Crystal	Symmetry	Theory	Onset of direct absorption at 1 per μm [eV]	Calculated onset above band gap [eV]	Onset of direct absorption at 10 per μm [eV]	Direct absorption at 589 nm [per μm]	Efficiency of an ideal solar cell 0.5 μm thick by direct absorption [%]
C13H12N2O4S2	P-1	r2SCAN+rVV10 shifted to the HSE06 gap	3.19	0.31	4.28	0.00	2.2
Rb2Np2O7 (rubidium neptunium oxide)	Imma	r2SCAN shifted to the HSE06 gap	4.28	0.80	4.50	0.00	0.1
Rb2LiLa(BO3)2	P21/c	r2SCAN shifted to the HSE06 gap	6.49	0.67	6.93	0.00	0.0
Fr4ZrSe4	I-42m	r2SCAN+rVV10 shifted to the HSE06 gap	3.36	0.12	3.74	0.00	1.9